Computed values

Mg15ZnSn16O48 [R3]
functional: r2SCANh
calculated band gap: 4.29 eV

ZrOs [No. 221]
functional: LDA
calculated band gap: 0.00 eV
expt.: band gap 0 eV (a metal, no gap)

Na2BeSiO4 [No. 14]
functional: r2SCAN
calculated band gap: 5.46 eV

ordered Mg0.75Cd0.25Se [No. 215]
functional: an optimally tuned hybrid with spin-orbit coupling
calculated band gap: 3.75 eV

CrZr3(P2O7)4 [No. 1]
functional: HSE06
calculated band gap: 2.15 eV

Ag2MnF6 [No. 164]
functional: r2SCAN
calculated band gap: 2.29 eV

CaHf4N6 [No. 63]
functional: HSE06
calculated band gap: 1.51 eV

BaThN2 [P63/mmc]
functional: HSE06
calculated band gap: 1.25 eV

SrBi2O6 [No. 162]
functional: HSE06
calculated band gap: 2.77 eV
expt.: optical gap 2.0 eV (diffuse reflectance)

LaInO [No. 129]
functional: HSE06
calculated band gap: 0.00 eV

Eu2SiS4 [No. 11]
functional: HSE06
calculated band gap: 2.00 eV

La2Zn5Al [Amm2]
functional: r2SCAN+rVV10
calculated band gap: 0.00 eV